Within ωB97M-V/SMD//B3LYP-D4, water attack on cluster-modeled AlN (Al(OH)2(H2O)-NHAl(OH)2(H2O)) with Al-N bond rupture in aqueous solution (microsolvated by 3 additional waters, hydrolysis in pure water) (remark: this method missed its lab check; includes the metal's uptake of water; the metal may hold too few waters; forms with a further bridge, which can be much lower, were left out) is found to have a Gibbs energy of the reactant complex relative to the separated reactants (25 °C) of -13.1 kJ/mol, a Gibbs energy of the transition state relative to the separated reactants (Al-N breaks, 25 °C) of 48.3 kJ/mol and a Gibbs energy of the product complex relative to the separated reactants (25 °C) of -48.1 kJ/mol. Within LC-ωPBE-D3(BJ)/SMD//B3LYP-D4, the aqueous cleavage of the Si-O bond of Si(CH3)2(CH2OC(O)(C(CH3)(=CH2)))-OCH3 by OH⁻ (associative attack at 1 molar etchant, with 3 more water molecules included explicitly) (remark: this method missed its lab check) is found to have a Gibbs energy of the reactant complex relative to the separated reactants (25 °C) of 32.1 kJ/mol, a Gibbs energy of the first transition state relative to the separated reactants (Si-O forms, 25 °C) of 61.3 kJ/mol, a Gibbs energy of the intermediate relative to the separated reactants (adduct, 25 °C) of 51.1 kJ/mol, a Gibbs energy of the second transition state relative to the separated reactants (Si-O breaks, 25 °C) of 56.1 kJ/mol and a Gibbs energy of the product complex relative to the separated reactants (25 °C) of 5.4 kJ/mol. Within PBE0-D3(BJ)/SMD//B3LYP-D4, the oxidation by H2O2(aq) combined with H3O⁺ of the gallium-arsenic bond in the Ga(OH)2(H2O)-AsH2 cluster used to model GaAs (multi-step oxidation pathway, 3 extra explicit waters, 1 mol L⁻¹ pre-associated etchant) (remark: this method missed its lab check; includes the metal's uptake of water; the metal may hold too few waters) is found to have a Gibbs energy of the reactant complex relative to the separated reactants (25 °C) of -42.1 kJ/mol, a Gibbs energy of the first transition state relative to the separated reactants (As-O forms, O-O breaks and H transfer, 25 °C) of 55.0 kJ/mol, a Gibbs energy of the first intermediate relative to the separated reactants (with the bond whole and no new group other than water on the metal after the oxidant has split, 25 °C) of -286.6 kJ/mol, a Gibbs energy of the second intermediate relative to the separated reactants (with the bond whole and no new group other than water on the metal after the oxidant has split, 25 °C) of -319.3 kJ/mol, a Gibbs energy of the third transition state relative to the separated reactants (Ga-As breaks, 25 °C) of -281.4 kJ/mol and a Gibbs energy of the product complex relative to the separated reactants (25 °C) of -343.3 kJ/mol. In–P bond oxidation in In(OH)2(H2O)-PH2 (InP model cluster) by aqueous HO2⁻ (3 more waters included explicitly, 1 mol dm⁻³ etchant, oxidation proceeds stepwise) was studied in ωB97M-V/SMD//B3LYP-D4 (remark: this method missed its lab check; includes the metal's uptake of water; the metal may hold too few waters), where its Gibbs energy of the reactant complex relative to the separated reactants (25 °C) equals -36.2 kJ/mol, its Gibbs energy of the first intermediate relative to the separated reactants (with the bond whole and no new group other than water on the metal after the oxidant has split, 25 °C) equals -348.9 kJ/mol, its Gibbs energy of the second transition state relative to the separated reactants (In-O forms, 25 °C) equals -335.0 kJ/mol, its Gibbs energy of the second intermediate relative to the separated reactants (with the bond whole and a new group other than water on the metal after the oxidant has split, 25 °C) equals -336.4 kJ/mol, its Gibbs energy of the third transition state relative to the separated reactants (2 H transfers, 25 °C) equals -307.8 kJ/mol and its Gibbs energy of the third intermediate relative to the separated reactants (with the bond whole and a new group other than water on the metal after the oxidant has split, 25 °C) equals -320.0 kJ/mol. Within LC-ωPBE-D3(BJ)/SMD//B3LYP-D4, aqueous-phase Si–H bond breaking induced by F⁻ in the Si(SiH3)F2–H cluster representing Si (associative attack at 1 molar etchant, with 3 more water molecules included explicitly) (remark: this method missed its lab check) is found to have a Gibbs energy of the reactant complex relative to the separated reactants (25 °C) of 41.2 kJ/mol, a Gibbs energy of the first transition state relative to the separated reactants (Si-F forms and Si-O forms, 25 °C) of 83.5 kJ/mol, a Gibbs energy of the intermediate relative to the separated reactants (adduct, 25 °C) of 24.2 kJ/mol, a Gibbs energy of the second transition state relative to the separated reactants (Si-H breaks and 3 H transfers, 25 °C) of 78.1 kJ/mol and a Gibbs energy of the product complex relative to the separated reactants (25 °C) of -96.1 kJ/mol. the aqueous etching reaction in which HF acts with ethanoic acid to split the Si–N bond of Si(NH2)3-NH2 (a model cluster for Si3N4) (with 3 extra water molecules treated explicitly, 1 mol L⁻¹ preassembled etchant, via an associative pathway) was studied in ωB97M-V/C-PCM//B3LYP-D4 (remark: this method missed its lab check), where its Gibbs energy of the reactant complex relative to the separated reactants (25 °C) equals -2.1 kJ/mol, its Gibbs energy of the first transition state relative to the separated reactants (Si-F forms, 25 °C) equals 11.6 kJ/mol, its Gibbs energy of the first intermediate relative to the separated reactants (adduct, 25 °C) equals -33.5 kJ/mol, its Gibbs energy of the second intermediate relative to the separated reactants (adduct, 25 °C) equals -61.9 kJ/mol, its Gibbs energy of the third intermediate relative to the separated reactants (adduct, 25 °C) equals -24.0 kJ/mol and its Gibbs energy of the fourth intermediate relative to the separated reactants (adduct, 25 °C) equals -49.0 kJ/mol. Within PBE0-D3(BJ)/SMD//B3LYP-D4, Si-N bond breaking by H2O (aqueous, Si3N4 cluster model Si(NH2)2F-NHSiH3) (1 further explicit water, in pure water, associative path) (remark: this method missed its lab check) is found to have a Gibbs energy of the reactant complex relative to the separated reactants (25 °C) of 12.1 kJ/mol, a Gibbs energy of the first transition state relative to the separated reactants (Si-O forms and 2 H transfers, 25 °C) of 63.8 kJ/mol, a Gibbs energy of the first intermediate relative to the separated reactants (adduct, 25 °C) of -28.8 kJ/mol, a Gibbs energy of the second intermediate relative to the separated reactants (adduct, 25 °C) of 36.0 kJ/mol, a Gibbs energy of the third intermediate relative to the separated reactants (adduct, 25 °C) of 21.7 kJ/mol and a Gibbs energy of the fourth transition state relative to the separated reactants (Si-N breaks, 25 °C) of 32.5 kJ/mol. Within r²SCAN-D4/SMD//B3LYP-D4, aqueous-phase Si–H bond breaking induced by F⁻ in the SiH(SiH3)2–H cluster representing Si (associative attack at 1 molar etchant, with 4 more water molecules included explicitly) (remark: this method missed its lab check) is found to have a Gibbs energy of the reactant complex relative to the separated reactants (25 °C) of 28.7 kJ/mol, a Gibbs energy of the first transition state relative to the separated reactants (Si-F forms, 25 °C) of 68.8 kJ/mol, a Gibbs energy of the intermediate relative to the separated reactants (adduct, 25 °C) of 52.9 kJ/mol, a Gibbs energy of the second transition state relative to the separated reactants (Si-H breaks and H transfer, 25 °C) of 95.8 kJ/mol and a Gibbs energy of the product complex relative to the separated reactants (25 °C) of -2.8 kJ/mol. HF-mediated Si–O bond scission in the SiO2 model cluster Si(OH)3-OSiH3 in water (1 further explicit water, etchant at 1 mol/L, associative path) was studied in r²SCAN-D4/SMD//B3LYP-D4 (remark: this method missed its lab check), where its Gibbs energy of the reactant complex relative to the separated reactants (25 °C) equals 13.5 kJ/mol, its Gibbs energy of the first transition state relative to the separated reactants (Si-F forms and 2 H transfers, 25 °C) equals 65.0 kJ/mol, its Gibbs energy of the first intermediate relative to the separated reactants (adduct, 25 °C) equals 19.5 kJ/mol, its Gibbs energy of the second transition state relative to the separated reactants (2 H transfers, 25 °C) equals 55.7 kJ/mol, its Gibbs energy of the second intermediate relative to the separated reactants (adduct, 25 °C) equals 36.4 kJ/mol and its Gibbs energy of the product complex relative to the separated reactants (25 °C) equals 3.3 kJ/mol. Within r²SCAN-D4/SMD//B3LYP-D4, the aqueous cleavage of the Si-N bond of SiF3-NHSi(OH)3 (a cluster model of silicon nitride) by HF (3 further explicit waters, etchant at 1 mol/L, associative path) (remark: this method missed its lab check) is found to have a Gibbs energy of the reactant complex relative to the separated reactants (25 °C) of 15.3 kJ/mol, a Gibbs energy of the first transition state relative to the separated reactants (Si-F forms and H transfer, 25 °C) of 20.6 kJ/mol, a Gibbs energy of the first intermediate relative to the separated reactants (adduct, 25 °C) of -12.2 kJ/mol, a Gibbs energy of the second transition state relative to the separated reactants (H transfer, 25 °C) of -6.1 kJ/mol, a Gibbs energy of the second intermediate relative to the separated reactants (adduct, 25 °C) of -30.9 kJ/mol and a Gibbs energy of the third transition state relative to the separated reactants (Si-O forms, 25 °C) of -21.9 kJ/mol. Within r²SCAN-D4/SMD//B3LYP-D4, the Si–Si bond-breaking reaction of NH4⁺/F⁻ with Si(SiH3)2(OH)-SiH3, a cluster model for silicon, in water (with 3 extra water molecules treated explicitly, 1 mol L⁻¹ preassembled etchant, via an associative pathway) (remark: this method missed its lab check) is found to have a Gibbs energy of the reactant complex relative to the separated reactants (25 °C) of 14.3 kJ/mol, a Gibbs energy of the first transition state relative to the separated reactants (Si-F forms, 25 °C) of 49.3 kJ/mol, a Gibbs energy of the first intermediate relative to the separated reactants (adduct, 25 °C) of 41.8 kJ/mol, a Gibbs energy of the second intermediate relative to the separated reactants (with the bond broken and a new group on the center, 25 °C) of 65.4 kJ/mol and a Gibbs energy of the product complex relative to the separated reactants (25 °C) of -58.9 kJ/mol. the attack of the F⁻ ion on SiH2(SiH3)–Br (a cluster mimicking halogen-etched silicon) with Si–Br bond cleavage under aqueous conditions (associative attack at 1 molar etchant, with 3 more water molecules included explicitly) was studied in ωB97M-V/SMD//B3LYP-D4 (remark: this method missed its lab check), where its Gibbs energy of the reactant complex relative to the separated reactants (25 °C) equals 30.5 kJ/mol, its Gibbs energy of the intermediate relative to the separated reactants (adduct, 25 °C) equals -35.4 kJ/mol and its Gibbs energy of the product complex relative to the separated reactants (25 °C) equals -52.5 kJ/mol. Si–N bond cleavage by aqueous HF2⁻ in the silicon nitride cluster model Si(NH2)3-NHSiH3 (associative attack at 1 molar etchant, with 3 more water molecules included explicitly) was studied in ωB97M-V/SMD//B3LYP-D4 (remark: this method missed its lab check), where its Gibbs energy of the reactant complex relative to the separated reactants (25 °C) equals 19.2 kJ/mol, its Gibbs energy of the first transition state relative to the separated reactants (Si-F forms, 25 °C) equals 27.4 kJ/mol, its Gibbs energy of the first intermediate relative to the separated reactants (adduct, 25 °C) equals -24.4 kJ/mol, its Gibbs energy of the second intermediate relative to the separated reactants (adduct, 25 °C) equals 32.7 kJ/mol, its Gibbs energy of the third transition state relative to the separated reactants (H transfer, 25 °C) equals 40.5 kJ/mol and its Gibbs energy of the third intermediate relative to the separated reactants (adduct, 25 °C) equals 8.6 kJ/mol. Within LC-ωPBE-D3(BJ)/SMD//B3LYP-D4, the aqueous oxidation of the Si-Si bond of Si(SiH3)(NH2)(OH)-SiH3 (a cluster model of silicon with nitrogen) by H2O2 (3 further explicit waters, etchant at 1 mol/L, multistep oxidation) (remark: this method missed its lab check) is found to have a Gibbs energy of the reactant complex relative to the separated reactants (25 °C) of 33.0 kJ/mol, a Gibbs energy of the first transition state relative to the separated reactants (Si-O forms and 4 H transfers, 25 °C) of 63.7 kJ/mol, a Gibbs energy of the intermediate relative to the separated reactants (adduct, 25 °C) of -3.6 kJ/mol, a Gibbs energy of the second transition state relative to the separated reactants (Si-O forms, Si-Si breaks, O-O breaks and H transfer, 25 °C) of 75.3 kJ/mol and a Gibbs energy of the product complex relative to the separated reactants (25 °C) of -526.7 kJ/mol. the aqueous cleavage of the Ga-O bond of Ga(OH)F(H2O)-OGa(OH)2(H2O) (a cluster model of Ga2O3) by HF with H3O⁺ (3 further explicit waters, etchant at 1 mol/L, its parts already together, a path on which the metal first binds the new group) was studied in PBE0-D3(BJ)/SMD//B3LYP-D4 (remark: this method missed its lab check; includes the metal's uptake of water; the metal may hold too few waters; forms with a further bridge, which can be much lower, were left out), where its Gibbs energy of the reactant complex relative to the separated reactants (25 °C) equals -36.6 kJ/mol, its Gibbs energy of the first transition state relative to the separated reactants (Ga-F forms, 25 °C) equals -15.4 kJ/mol, its Gibbs energy of the intermediate relative to the separated reactants (with the bond whole and a new group other than water on the metal, 25 °C) equals -58.1 kJ/mol, its Gibbs energy of the second transition state relative to the separated reactants (Ga-O breaks and H transfer, 25 °C) equals -19.2 kJ/mol and its Gibbs energy of the product complex relative to the separated reactants (25 °C) equals -38.8 kJ/mol. Within ωB97M-V/C-PCM//B3LYP-D4, SiGe cluster model Si(GeH3)2(OH)-H undergoing Si-H oxidation by H2O2 in water (3 more waters included explicitly, 1 mol dm⁻³ etchant, oxidation proceeds stepwise) (remark: this method missed its lab check) is found to have a Gibbs energy of the reactant complex relative to the separated reactants (25 °C) of 26.1 kJ/mol, a Gibbs energy of the intermediate relative to the separated reactants (adduct, 25 °C) of 85.3 kJ/mol, a Gibbs energy of the second transition state relative to the separated reactants (H-O forms, Si-H breaks, O-O breaks and H transfer, 25 °C) of 116.3 kJ/mol and a Gibbs energy of the product complex relative to the separated reactants (25 °C) of -422.8 kJ/mol. Within ωB97M-V/C-PCM//B3LYP-D4, OH⁻-induced splitting of Ga(OH)2(H2O)-OGa(OH)2(H2O) (Ga2O3 model cluster) at its Ga–O bond under aqueous conditions (with 3 extra water molecules treated explicitly, 1 mol L⁻¹ etchant, via hydrolysis) (remark: this method missed its lab check; includes the metal's uptake of water; the metal may hold too few waters; forms with a further bridge, which can be much lower, were left out) is found to have a Gibbs energy of the reactant complex relative to the separated reactants (25 °C) of -77.6 kJ/mol, a Gibbs energy of the transition state relative to the separated reactants (Ga-O breaks, 25 °C) of -52.2 kJ/mol and a Gibbs energy of the product complex relative to the separated reactants (25 °C) of -57.9 kJ/mol. Si–N bond cleavage in SiH3-NHSiH3 (a cluster model of H-rich nitride or polysilazane) by OH⁻ in aqueous solution (associative attack at 1 molar etchant, with 3 more water molecules included explicitly) was studied in PBE0-D3(BJ)/SMD//B3LYP-D4 (remark: this method missed its lab check), where its Gibbs energy of the reactant complex relative to the separated reactants (25 °C) equals 29.5 kJ/mol, its Gibbs energy of the first transition state relative to the separated reactants (Si-O forms, 25 °C) equals 45.4 kJ/mol, its Gibbs energy of the intermediate relative to the separated reactants (adduct, 25 °C) equals 20.0 kJ/mol, its Gibbs energy of the second transition state relative to the separated reactants (Si-N breaks and H transfer, 25 °C) equals 35.9 kJ/mol and its Gibbs energy of the product complex relative to the separated reactants (25 °C) equals -28.9 kJ/mol. Within ωB97M-V/C-PCM//B3LYP-D4, the aqueous cleavage of the Ga-O bond of Ga(OH)2(H2O)-OZn(OH)(H2O)2 (a cluster model of an oxide of In, Ga, Zn or Sn, such as IGZO or ITO) by OH⁻ (with 3 extra water molecules treated explicitly, 1 mol L⁻¹ etchant, via hydrolysis) (remark: this method missed its lab check; includes the metal's uptake of water; the metal may hold too few waters; forms with a further bridge, which can be much lower, were left out) is found to have a Gibbs energy of the reactant complex relative to the separated reactants (25 °C) of -44.8 kJ/mol, a Gibbs energy of the transition state relative to the separated reactants (Ga-O breaks, 25 °C) of -5.2 kJ/mol and a Gibbs energy of the product complex relative to the separated reactants (25 °C) of -37.7 kJ/mol. the aqueous-phase scission of the Si-C linkage by HF in the SiF3-CH3 cluster representing a low-κ SiCOH dielectric (no further explicit waters, etchant at 1 mol/L, direct path with no adduct) was studied in r²SCAN-D4/SMD//B3LYP-D4 (remark: this method missed its lab check), where its Gibbs energy of the reactant complex relative to the separated reactants (25 °C) equals 19.7 kJ/mol, its Gibbs energy of the transition state relative to the separated reactants (Si-F forms, Si-C breaks and H transfer, 25 °C) equals 150.3 kJ/mol and its Gibbs energy of the product complex relative to the separated reactants (25 °C) equals -80.8 kJ/mol. Within LC-ωPBE-D3(BJ)/SMD//B3LYP-D4, the cleavage of the Nb–O bond by aqueous F⁻ in the NbO(OH)2-ONbO(OH)2 cluster model of Nb2O5 (explicit solvation by 3 further H2O, 1 mol dm⁻³ etchant, mechanism in which the metal first coordinates the new ligand) (remark: this method missed its lab check; includes the metal's uptake of water; the metal may hold too few waters; forms with a further bridge, which can be much lower, were left out) is found to have a Gibbs energy of the reactant complex relative to the separated reactants (25 °C) of 1.4 kJ/mol, a Gibbs energy of the first transition state relative to the separated reactants (Nb-F forms, 25 °C) of 19.8 kJ/mol, a Gibbs energy of the intermediate relative to the separated reactants (with the bond whole and a new group other than water on the metal, 25 °C) of -30.0 kJ/mol, a Gibbs energy of the second transition state relative to the separated reactants (Nb-O breaks, 25 °C) of 20.9 kJ/mol and a Gibbs energy of the product complex relative to the separated reactants (25 °C) of -2.9 kJ/mol. rupture of the silicon–oxygen bond of the low-k organosilicate model compound Si(CH3)(OH)2-OSiH3 by the H2F3⁻ anion in an aqueous medium (associative attack at 1 molar etchant, with 3 more water molecules included explicitly) was studied in ωB97M-V/SMD//B3LYP-D4 (remark: this method missed its lab check), where its Gibbs energy of the reactant complex relative to the separated reactants (25 °C) equals 9.3 kJ/mol, its Gibbs energy of the first transition state relative to the separated reactants (Si-F forms and H transfer, 25 °C) equals 51.7 kJ/mol, its Gibbs energy of the first intermediate relative to the separated reactants (adduct, 25 °C) equals 28.3 kJ/mol, its Gibbs energy of the second transition state relative to the separated reactants (H transfer, 25 °C) equals 44.7 kJ/mol, its Gibbs energy of the second intermediate relative to the separated reactants (adduct, 25 °C) equals 44.5 kJ/mol and its Gibbs energy of the third transition state relative to the separated reactants (Si-O breaks and 2 H transfers, 25 °C) equals 49.7 kJ/mol. the aqueous reaction of the H2PO4⁻ anion with Zn(OH)(H2O)2-OZn(OH)(H2O)2 (a model cluster for oxides of In, Ga, Zn or Sn, including IGZO and ITO) that breaks the Zn-O bond (explicit solvation by 3 further H2O, 1 mol dm⁻³ etchant, mechanism in which the metal first coordinates the new ligand) was studied in ωB97M-V/SMD//B3LYP-D4 (remark: this method missed its lab check; includes the metal's uptake of water; the metal may hold too few waters; forms with a further bridge, which can be much lower, were left out), where its Gibbs energy of the reactant complex relative to the separated reactants (25 °C) equals -24.8 kJ/mol, its Gibbs energy of the first transition state relative to the separated reactants (Zn-O forms, 25 °C) equals -12.1 kJ/mol, its Gibbs energy of the first intermediate relative to the separated reactants (with the bond whole and a new group other than water on the metal, 25 °C) equals -43.2 kJ/mol, its Gibbs energy of the second intermediate relative to the separated reactants (with the bond whole and a new group other than water on the metal, 25 °C) equals -43.9 kJ/mol, its Gibbs energy of the third transition state relative to the separated reactants (Zn-O breaks, 25 °C) equals -15.2 kJ/mol and its Gibbs energy of the product complex relative to the separated reactants (25 °C) equals -30.1 kJ/mol. Within LC-ωPBE-D3(BJ)/SMD//B3LYP-D4, the aqueous cleavage of the Si-O bond of Si(CH3)3-OSi(OH)3 (a cluster model of a silylated oxide or low-k film) by HCl (3 further explicit waters, etchant at 1 mol/L, its parts already together, direct path with no adduct) (remark: this method missed its lab check) is found to have a Gibbs energy of the reactant complex relative to the separated reactants (25 °C) of 12.1 kJ/mol, a Gibbs energy of the transition state relative to the separated reactants (Si-Cl forms, Si-O breaks and H transfer, 25 °C) of 104.3 kJ/mol and a Gibbs energy of the product complex relative to the separated reactants (25 °C) of 45.9 kJ/mol. the aqueous etching reaction in which HF acts with HCl to split the Si–N bond of Si(NHSiH3)2F-NHSiH3 (a model cluster for Si3N4) (with 3 extra water molecules treated explicitly, 1 mol L⁻¹ preassembled etchant, via an associative pathway) was studied in ωB97M-V/C-PCM//B3LYP-D4 (remark: this method missed its lab check), where its Gibbs energy of the reactant complex relative to the separated reactants (25 °C) equals 13.2 kJ/mol, its Gibbs energy of the first transition state relative to the separated reactants (Si-F forms, 25 °C) equals 28.7 kJ/mol, its Gibbs energy of the first intermediate relative to the separated reactants (adduct, 25 °C) equals -12.3 kJ/mol, its Gibbs energy of the second transition state relative to the separated reactants (H transfer, 25 °C) equals -9.9 kJ/mol, its Gibbs energy of the second intermediate relative to the separated reactants (adduct, 25 °C) equals -32.9 kJ/mol and its Gibbs energy of the third transition state relative to the separated reactants (Si-O forms, 25 °C) equals -18.5 kJ/mol. Si–N bond scission in Si(NH2)3-NHBH2, a molecular model of SiBN, via acidic hydrolysis with H3O⁺ in water (associative attack at 1 molar etchant, with 3 more water molecules included explicitly) was studied in ωB97M-V/SMD//B3LYP-D4 (remark: this method missed its lab check), where its Gibbs energy of the reactant complex relative to the separated reactants (25 °C) equals -17.8 kJ/mol, its Gibbs energy of the first transition state relative to the separated reactants (Si-O forms, 25 °C) equals -1.2 kJ/mol, its Gibbs energy of the first intermediate relative to the separated reactants (adduct, 25 °C) equals -27.1 kJ/mol, its Gibbs energy of the second transition state relative to the separated reactants (3 H transfers, 25 °C) equals -0.5 kJ/mol, its Gibbs energy of the second intermediate relative to the separated reactants (adduct, 25 °C) equals -78.6 kJ/mol and its Gibbs energy of the third transition state relative to the separated reactants (Si-O forms and 2 H transfers, 25 °C) equals -15.2 kJ/mol. Within LC-ωPBE-D3(BJ)/SMD//B3LYP-D4, the aqueous cleavage of the Si-N bond of SiH(NH2)2-NHSiH3 (a cluster model of hydrogen-rich nitride or polysilazane) by OH⁻ (3 further explicit waters, etchant at 1 mol/L, associative path) (remark: this method missed its lab check) is found to have a Gibbs energy of the reactant complex relative to the separated reactants (25 °C) of 32.3 kJ/mol, a Gibbs energy of the first transition state relative to the separated reactants (Si-O forms, 25 °C) of 60.1 kJ/mol, a Gibbs energy of the first intermediate relative to the separated reactants (adduct, 25 °C) of 22.1 kJ/mol, a Gibbs energy of the second transition state relative to the separated reactants (H transfer, 25 °C) of 59.4 kJ/mol, a Gibbs energy of the second intermediate relative to the separated reactants (adduct, 25 °C) of 44.0 kJ/mol and a Gibbs energy of the third transition state relative to the separated reactants (Si-N breaks, 25 °C) of 54.2 kJ/mol. the reaction SiF3-SiH3 + F⁻ (Si-Si cleavage, aqueous, Si cluster model) (associative attack at 1 molar etchant, with 3 more water molecules included explicitly) was studied in PBE0-D3(BJ)/SMD//B3LYP-D4 (remark: this method missed its lab check), where its Gibbs energy of the reactant complex relative to the separated reactants (25 °C) equals 46.8 kJ/mol, its Gibbs energy of the first intermediate relative to the separated reactants (adduct, 25 °C) equals -17.7 kJ/mol, its Gibbs energy of the second transition state relative to the separated reactants (Si-O forms, 25 °C) equals 5.0 kJ/mol, its Gibbs energy of the second intermediate relative to the separated reactants (adduct, 25 °C) equals -0.3 kJ/mol, its Gibbs energy of the third transition state relative to the separated reactants (Si-Si breaks and 2 H transfers, 25 °C) equals 59.4 kJ/mol and its Gibbs energy of the product complex relative to the separated reactants (25 °C) equals -116.6 kJ/mol. Within PBE0-D3(BJ)/SMD//B3LYP-D4, the oxidation by aqueous H2O2 of the Si–Si bond in silicon modeled as a Si(SiH3)2(OH)–SiH3 cluster (3 more waters included explicitly, 1 mol dm⁻³ etchant, oxidation proceeds stepwise) (remark: this method missed its lab check) is found to have a Gibbs energy of the reactant complex relative to the separated reactants (25 °C) of 19.2 kJ/mol, a Gibbs energy of the intermediate relative to the separated reactants (adduct, 25 °C) of 78.2 kJ/mol, a Gibbs energy of the second transition state relative to the separated reactants (Si-O forms, Si-Si breaks, O-O breaks and 3 H transfers, 25 °C) of 89.8 kJ/mol and a Gibbs energy of the product complex relative to the separated reactants (25 °C) of -475.0 kJ/mol. the aqueous etching reaction in which HF acts with ethanoic acid to split the Si–N bond of Si(OH)3-NH2 (a model cluster for Si3N4) (with 3 extra water molecules treated explicitly, 1 mol L⁻¹ preassembled etchant, via an associative pathway) was studied in ωB97M-V/C-PCM//B3LYP-D4 (remark: this method missed its lab check), where its Gibbs energy of the reactant complex relative to the separated reactants (25 °C) equals -9.8 kJ/mol, its Gibbs energy of the first transition state relative to the separated reactants (Si-F forms, 25 °C) equals 1.5 kJ/mol, its Gibbs energy of the intermediate relative to the separated reactants (adduct, 25 °C) equals -45.9 kJ/mol, its Gibbs energy of the second transition state relative to the separated reactants (Si-N breaks, 25 °C) equals -29.6 kJ/mol and its Gibbs energy of the product complex relative to the separated reactants (25 °C) equals -75.7 kJ/mol. the aqueous cleavage of the Si-O bond of Si(CH=CH2)(OH)2-OSiH3 (a cluster model of a low-k film or a silane's monolayer) by HF with H3O⁺ (with 3 extra water molecules treated explicitly, 1 mol L⁻¹ preassembled etchant, via an associative pathway) was studied in ωB97M-V/SMD//B3LYP-D4 (remark: this method missed its lab check), where its Gibbs energy of the reactant complex relative to the separated reactants (25 °C) equals 20.8 kJ/mol, its Gibbs energy of the first transition state relative to the separated reactants (Si-F forms and H transfer, 25 °C) equals 61.4 kJ/mol, its Gibbs energy of the first intermediate relative to the separated reactants (adduct, 25 °C) equals 44.7 kJ/mol, its Gibbs energy of the second transition state relative to the separated reactants (H transfer, 25 °C) equals 45.0 kJ/mol, its Gibbs energy of the second intermediate relative to the separated reactants (adduct, 25 °C) equals 38.4 kJ/mol and its Gibbs energy of the product complex relative to the separated reactants (25 °C) equals 9.9 kJ/mol. the aqueous cleavage of the Si-O bond of C6H18O3Si3 (SMILES C[Si]1(C)O[Si](C)(C)[O:2][Si:1](C)(C)O1, between its mapped atoms) by acid hydrolysis with H3O⁺ (associative attack at 1 molar etchant, with 3 more water molecules included explicitly) was studied in ωB97M-V/SMD//B3LYP-D4 (remark: this method missed its lab check; probably too high, as the hydronium must stay beside the bond), where its Gibbs energy of the reactant complex relative to the separated reactants (25 °C) equals 32.8 kJ/mol, its Gibbs energy of the first transition state relative to the separated reactants (Si-O forms and H transfer, 25 °C) equals 90.7 kJ/mol, its Gibbs energy of the first intermediate relative to the separated reactants (adduct, 25 °C) equals 84.7 kJ/mol, its Gibbs energy of the second intermediate relative to the separated reactants (adduct, 25 °C) equals 83.1 kJ/mol, its Gibbs energy of the second transition state relative to the separated reactants (Si-O breaks and H transfer, 25 °C) equals 86.4 kJ/mol and its Gibbs energy of the product complex relative to the separated reactants (25 °C) equals 44.7 kJ/mol.